Calculated properties

When CH3CHC* on Al-terminated D0₂₃ (tI16) ZrAl3(110) is calculated with rev-vdW-DF2, the d_min(C–Al), adsorbate C to surface Al is 1.96 Å, the d_min(C–Zr), adsorbate C to surface Zr is 2.49 Å, the length of the longest C-C bond within the adsorbed species is 1.51 Å and the d_max(C-H) within the adsorbate is 1.11 Å.
We ran rev-vdW-DF2 on CH3C(CH)CH2 adsorbed on the Al/Cu-terminated (101) surface of θ-CuAl2 and found that its d_min(C–Al), adsorbate C to surface Al is 1.97 Å, its d_min(C–Cu), adsorbate C to surface Cu is 2.16 Å and its length of the longest C-C bond within the adsorbed species is 1.50 Å.